DFT results

## Cu5Sn [F-43m], neutral Cu vacancy (16-fold site), 24-atom cell
LDA results
N(E) within ~0.4 eV of EF: 0.399 states/eV per atom